Simulation summary

With DFT (PBE), we obtain for Ba3Rh4Pb4 in I4/mmm an E_form of -0.33 eV atom⁻¹.